[r²SCAN] cubic BaNiAs in P213: occupation n_4p per As atom = 4.4, centroid of the occupied As 4p PDOS (EF = 0) = -3.25 eV
[r²SCAN] Ba3BiRuIrO9 in Cc: occupation n_4d per Ru atom = 5.6, normalized first moment of the occupied Ru 4d projected density of states about the VBM = -4.81 eV, occupation n_5d per Ir atom = 6.6, normalized first moment of the occupied Ir 5d projected density of states about the VBM = -3.62 eV, occupation n_2p per O atom = 5.0, normalized first moment of the occupied O 2p projected density of states about the VBM = -3.54 eV
[r²SCAN] tetragonal TbRh2Ge2 in I4/mmm: occupation n_5d per Tb atom = 2.1, centroid of the occupied Tb 5d PDOS (EF = 0) = -2.90 eV, occupation n_4d per Rh atom = 8.3, centroid of the occupied Rh 4d PDOS (EF = 0) = -3.16 eV, occupation n_4s per Ge atom = 1.3, centroid of the occupied Ge 4s PDOS (EF = 0) = -9.73 eV
[r²SCAN] orthorhombic Cu2Ga in Pnma: occupation n_3d per Cu atom = 9.7, centroid of the occupied Cu 3d PDOS (EF = 0) = -3.60 eV, occupation n_4s per Ga atom = 1.2, centroid of the occupied Ga 4s PDOS (EF = 0) = -7.30 eV, occupation n_4p per Ga atom = 2.7, centroid of the occupied Ga 4p PDOS (EF = 0) = -4.29 eV
[r2SCAN+rVV10] monoclinic Y8Sb3Te4 in C2/m: occupation n_5s per Te atom = 1.6, centroid of the occupied Te 5s PDOS (EF = 0) = -12.76 eV, occupation n_5p per Te atom = 4.5, centroid of the occupied Te 5p PDOS (EF = 0) = -4.46 eV
[r2SCAN+rVV10] Sc3SnTe2 in C2/m: occupation n_5s per Te atom = 1.7, centroid of the occupied Te 5s PDOS (EF = 0) = -12.66 eV, occupation n_5p per Te atom = 4.7, centroid of the occupied Te 5p PDOS (EF = 0) = -4.32 eV
[r2SCAN+rVV10] monoclinic K2CeMgSe4 in P2/m: occupation n_3p per K atom = 6.0, normalized first moment of the occupied K 3p projected density of states about the VBM = -13.01 eV, occupation n_5d per Ce atom = 2.1, occupation n_4f per Ce atom = 1.0, normalized first moment of the occupied Ce 4f projected density of states about the VBM = -0.58 eV, occupation n_4p per Se atom = 4.9
[r²SCAN] monoclinic Sr3Ca2Si2N6 in C2/c: occupation n_3p per Si atom = 1.1, normalized first moment of the occupied Si 3p projected density of states about the VBM = -3.74 eV, occupation n_2p per N atom = 4.7, normalized first moment of the occupied N 2p projected density of states about the VBM = -2.05 eV